Computed values

* triclinic TeSe$_{3}$O (P1, triclinic), substitutional As impurity at the Se site (site 4 of 6), site fraction 1/18: DFT-r2SCAN energy of substitution 1.33 eV
* ThCr2Si2-type GdIr$_{2}$Si$_{2}$, (100) facet, 4.0 Å slab: DFT-HSE06 (remark: not the ground state) density of states N(E) averaged over approximately E$_{F}$ ± 0.2 eV 0.494 states/eV per atom, spin polarization near the Fermi level 27.05 %, largest single-site spin moment (m$_{max}$) 7.137 μ_B
* Ga2AlP2Sb (Imm2), (010) surface, 12.0 Å film: DFT-PBEsol calculated bandgap energy 0.21 eV
* monoclinic Co$_{2}$Ni$_{2}$IrAl$_{5}$ (C2/m, monoclinic): DFT-r2SCAN ΔE$_{f}$ -0.67 eV atom⁻¹
* tetragonal Be$_{3}$ZnO$_{4}$ (I-42m, tetragonal), (100) facet, 8.0 Å slab: r²SCAN+D3(BJ)-ATM EA 6.13 eV
* hexagonal Zr$_{4}$GaGeC$_{2}$ (P-6m2, hexagonal), neutral Zr interstitial, simulation box of 32 atoms: BEEF-vdW density of states N(E) averaged over approximately E$_{F}$ ± 0.4 eV 0.407 states/eV per atom
* WIr7 (Fm-3m), neutral Ir vacancy (next to 10 Ir and 2 W), 32-atom cell: LAK density of states N(E) averaged over approximately E$_{F}$ ± 0.4 eV 0.710 states/eV per atom
* triclinic Pb$_{3}$Cd$_{4}$S$_{5}$Se$_{2}$ (P1, triclinic), substitutional Sn impurity at the Pb site (site 3 of 3), site fraction 1/6: DFT-HSE06 (remark: doubtful: it includes the strain energy of another functional's geometry) energy of substitution 0.44 eV
* CsPdC2N2Br (I4/mmm): DFT-PBEsol hole effective mass (harmonic mean over directions) 1.001 m_0, max. Γ phonon freq. (computed cell) 2257 cm^-1
* orthorhombic WSi$_{2}$C$_{3}$ (Imm2, orthorhombic): HISS calculated bandgap energy 0.00 eV
* tetragonal Ti$_{2}$TaIr (P4/mmm, tetragonal), (110) facet, 8.7 Å slab: HSE03 calculated bandgap energy 0.00 eV
* tetragonal MnAu$_{5}$Al (P4/mmm, tetragonal): rMS-RPBEl density of states N(E) averaged over approximately E$_{F}$ ± 0.4 eV 0.319 states/eV per atom, largest single-site spin moment (m$_{max}$) 4.310 μ_B
* tetragonal Sc$_{2}$HfRu$_{3}$ (P4/mmm, tetragonal), neutral Sc on the Hf site, simulation box of 24 atoms: DFT-PBEsol density of states N(E) averaged over approximately E$_{F}$ ± 0.4 eV 0.782 states/eV per atom
* tetragonal ordered Zr$_{0.25}$Ti$_{0.75}$N (I4/mmm, tetragonal), (100) facet, 4.3 Å slab: r²SCAN+rVV10 E$_{surf}$ 1.73 J/m²
* Cs2PdSeTe (Cm), As substituting for Te, 1 in 7: r²SCAN+D3(BJ) net spin magnetic moment per cell 1 μ_B, largest single-site spin moment (m$_{max}$) 0.316 μ_B
* trigonal AlB$_{2}$As$_{3}$ (P3m1, trigonal): DFT-r2SCAN length of lattice vector a 3.579 Å, unit-cell edge length c 8.992 Å
* rhombohedral Ta$_{6}$Zn$_{7}$ (R-3m, rhombohedral), (10-11) facet, 12.8 Å slab: DFT-PBEsol E$_{surf}$ 2.63 J/m²
* CuI2O6 (P21), Mn substituting for Cu, 1 in 4: BLYP (remark: doubtful: the moment doesn't fit the electron count, so bands are partly filled on this k-mesh) net spin magnetic moment per cell 5.538 μ_B, largest single-site spin moment (m$_{max}$) 4.230 μ_B
* orthorhombic Ba$_{4}$Au$_{3}$Zn (Pmm2, orthorhombic): DFT (LDA) calculated bandgap energy 0.00 eV
* tetragonal MgRh$_{2}$PdB (P4/mmm, tetragonal): BEEF-vdW density of states N(E) averaged over approximately E$_{F}$ ± 0.4 eV 0.797 states/eV per atom
* monoclinic ScRh$_{4}$ (C2/m, monoclinic): DFT-r2SCAN length of lattice vector a 8.652 Å, b-axis length 3.921 Å, unit-cell edge length c 6.120 Å
* cubic LiBa$_{4}$Ta$_{3}$O$_{12}$ (Im-3m, cubic), neutral Ba vacancy, simulation box of 40 atoms: DFT (LDA) net spin magnetic moment per cell 2.001 μ_B, largest single-site spin moment (m$_{max}$) 0.139 μ_B
* Cd3Al2GaBi3Te3 (Cm): DFT-r2SCAN bulk modulus B$_{0}$ 41 GPa
* monoclinic MoNiB$_{2}$ (P2$_{1}$/m, monoclinic), (010) facet, 9.1 Å slab: rVV10 (remark: doubtful: it includes the strain energy of another functional's geometry) E$_{surf}$ 3.23 J/m²